orthorhombic Mg₁₀TlAs (Amm2) by PBE+D3(BJ) (remark: doubtful: it includes the strain energy of another functional's geometry) → formation energy -0.04 eV atom⁻¹
Se3MoO12 (P4mm) by PET-MAD-S 1.6 (machine-learned potential) → frequency of the lowest Γ-point optical mode (negative values denote imaginary frequencies) -276.6 cm⁻¹
rhombohedral CdZn₂Sc₂O₆ (R3m) by PBE → V/N 13.2 Å3/atom
cubic VO₂ (Fd3̄m) by HSE06 → calculated bandgap energy 0.00 eV [lab value: VO2 (P21/c): band gap 0.6 eV (298 K)]